4Ha-tantalum(IV) selenide, sheet, 1 monolayer / r2SCAN+rVV10 / energy of cleavage: 0.4 J m⁻²